Simulation summary

HF-mediated oxidation of the Si-Si linkage of cluster Si(SiH₃)₂F-SiH₃ (silicon model) by peracetic acid in H2O, 3 further explicit waters, etchant at 1 mol/L, its parts already together, multistep oxidation
functional: ωB97M-V/SMD//B3LYP-D4
remark: this method missed its lab check; the change with temperature is unreliable
largest free energy barrier at 80 °C measured from the reactants or any preceding minimum: 94.4 kJ/mol
common logarithm of the transition-state theory (TST) rate per bond per second with 1 molar pre-associated etchant at 80 °C: -1.1

the aqueous cleavage of the Al-N bond of AlCl2(H2O)-NH2 (a cluster model of AlN) by HF, 3 further explicit waters, etchant at 1 mol/L, a path on which the metal first binds the new group
functional: ωB97M-V/SMD//B3LYP-D4
remark: this method missed its lab check; the change with temperature is unreliable; the metal has fewer neighbors than in many solids, so may react far more easily than its film; the metal may hold too few waters; ωB97M-V's barriers on metals are below measured ones
largest free energy barrier at 80 °C measured from the reactants or any preceding minimum: 57.5 kJ/mol
log10(k_Eyring/s⁻¹) per bond at 80 °C with 1 mol/L etchant: 4.4

aqueous cleavage of the Ge-F bond of Ge(OH)3-F by F⁻, 3 further explicit waters, etchant at 1 mol/L, associative path
functional: ωB97M-V/SMD//B3LYP-D4
remark: this method missed its lab check; the change with temperature is unreliable
largest free energy barrier at 80 °C measured from the reactants or any preceding minimum: 37.3 kJ/mol
log10(k_Eyring/s⁻¹) per bond at 80 °C with 1 mol/L etchant: 7.3

Ge-Ge bond cleavage by HF in the germanium cluster model Ge(GeH₃)(OH)₂-GeH₃ in water, 1 further explicit water, etchant at 1 mol/L, direct path with no adduct
functional: ωB97M-V/SMD//B3LYP-D4
remark: this method missed its lab check; the change with temperature is unreliable; ωB97M-V's barriers for Ge and SiGe are far above those from measured etch rates
largest free energy barrier at 80 °C measured from the reactants or any preceding minimum: 185.6 kJ/mol
log10(k_Eyring/s⁻¹) per bond at 80 °C with 1 mol/L etchant: -14.6